Simulation summary

compound  symmetry  system  functional  remark  result
CH3CH2CH2CH3 on Al-terminated gamma-TiAl(110)  -  -  RPBE//rev-vdW-DF2  the same calculation in rev-vdW-DF2 missed its lab check  ΔE_ads (negative for stable adsorption) 0.14 eV; reaction energy of formation from gaseous CH4 and gaseous H2 2.52 eV
O vacancy in amorphous In–Ga–Zn–O with a cation ratio In:Ga:Zn of 2:1:1  -  sample #1 (171 atoms), Fermi level at the CBM, relative to ½O2  HSE06  a learned potential made the glass; not checked against measurements; corrected for the glass's own relaxation  ΔE_f(min) + ΔE_m(long-range) for charge state +2 3.56 eV
N loss from TaNCl4* to give TaCl4* and N* on N-terminated ε-TaN(10-11)  -  -  rev-vdW-DF2  this method puts whole depositions too far uphill  reaction energy at infinite separation of the adsorbed species -0.96 eV
Si3N4/Al0.25Ga0.75N (polar faces)  -  Si atom (bonded to 4 N at 1.72 to 1.94 Å; 0.0 Å from the defect's centre; 0.6 Å into the amorphous Si3N4 from the interface at the N face (000-1) of Al0.25Ga0.75N) at a Si dangling bond (backed by three N) (charge +1; 0.6 Å into the amorphous Si3N4 from the interface at the N face (000-1) of Al0.25Ga0.75N) in a stack  PBEsol ΔSCF on HSE06 geometries  atoms' shifts narrowly missed their lab check; one small model of the interface; the frozen core made Si's shifts 12% too large in test molecules  Si 2p BE shift (reference: mean peak position inside the amorphous Si3N4, defect absent) 0.80 eV; initial-state contribution to the Si 2p core-level shift relative to the mean line position inside defect-free amorphous Si3N4 0.99 eV; Si 2p binding energy shift arising from final-state effects, relative to the average line inside the amorphous Si3N4 in the absence of the defect -0.19 eV
amorphous InGaZnO4 with an areal OH density of 6.9 groups/nm²  -  reaction O-GaMe2* + H2O → O-GaMe(OH)* + CH4 (co-reactant's ligand exchange; following O-H* + GaMe3 → O-GaMe2* + CH4; the grafted Ga is bonded to two O of the surface), A = 1.16 nm² per surface cell  transition-state theory on r²SCAN+rVV10  this method missed its lab check on barriers; a lower path may exist; one patch of a glass that a learned potential made; other bonds change too; the barrier may be largely the molecule's release from another site  lg(r/s⁻¹) per free surface site, gas → TS, 1 Torr, 200 °C -2.3; lg(r/s⁻¹) per free surface site, gas → TS, 1 Torr, 300 °C -1.6; lg(r/s⁻¹) per free surface site, gas → TS, 1 Torr, 400 °C -1.1; log₁₀ of the first-order rate constant for reaction from the adsorbed state, in s⁻¹, at 100 °C -5.5; log₁₀ of the first-order rate constant for reaction from the adsorbed state, in s⁻¹, at 200 °C -1.7; log₁₀ of the first-order rate constant for reaction from the adsorbed state, in s⁻¹, at 300 °C 0.8
ordered Hf0.5Zr0.5O2  P-1  indium at the zirconium position, alloy with an ordered atomic arrangement  HSE06  the host's gap may be too narrow; not checked against measurements  transition level ε(2+/+) measured from the VBM 0.59 eV; transition level ε(2+/+) measured down from the CBM 4.86 eV; transition level ε(+/-) measured from the VBM 0.92 eV; transition level ε(+/-) measured down from the CBM 4.53 eV
bare Mo(110)  -  surface Mo atom (bonded to 10 Mo, and to Cl of the adsorbate; 0.1 Å above the adsorbate-free surface's top heavy atom) beside intact adsorbed HCl, coverage 0.89 per nm²  PBEsol ΔSCF on r²SCAN+rVV10 geometries  at best metastable, as a reacted form is lower  binding energy E_b of the molybdenum 3d5/2 level with respect to the Fermi energy after calibration to one experimental line 227.76 eV; molybdenum 3d5/2 core-electron binding energy shift (ΔCEBE) from the same level in the substrate -0.14 eV
the aqueous cleavage of the Hf-O bond of Hf(OH)3-OSi(OH)3 (a cluster model of a silicate of Hf) by H3PO4  -  3 further explicit waters, etchant at 1 mol/L, a path on which the metal first binds the new group  ωB97M-V/SMD//B3LYP-D4  this method missed its lab check; includes the metal's uptake of water; the metal may hold too few waters; forms with a further bridge, which can be much lower, were left out  ΔE_el(separated reactants → product complex) -147.5 kJ/mol